DFT results

At the RPBE against the same mixture relaxed again level, alpha-dicobalt silicide (compare: mixture) shows an energy above the competing-phase mixture (RPBE) of -61 meV per atom.

According to RPBE against the same mixture relaxed again, full-Heusler Ni2ZrSn (compare: mixture) has an energy above the competing-phase mixture (RPBE) of 50 meV per atom.

At the RPBE against the same mixture relaxed again level, NiTh4N4 (space group I4/mmm) (compare: mixture) shows an energy above the competing-phase mixture (RPBE) of 28 meV per atom.

According to RPBE against the same mixture relaxed again, cubic niobium carbide (compare: mixture) has an energy above the competing-phase mixture (RPBE) of 36 meV per atom.

At the RPBE against the same mixture relaxed again level, B5C2N5 (space group P3m1) (compare: mixture) shows an energy above the competing-phase mixture (RPBE) of 226 meV per atom.

According to RPBE against the same mixture relaxed again, Ba3CS (space group P-1) (compare: mixture) has an energy above the competing-phase mixture (RPBE) of 17 meV per atom.

According to RPBE against the same mixture relaxed again, Ca2YSe (space group P4/nmm) (compare: mixture) has an energy above the competing-phase mixture (RPBE) of 148 meV per atom.

According to RPBE against the same mixture relaxed again, gamma-copper(I) iodide (space group F-43m) (compare: mixture) has an energy above the competing-phase mixture (RPBE) of 30 meV per atom.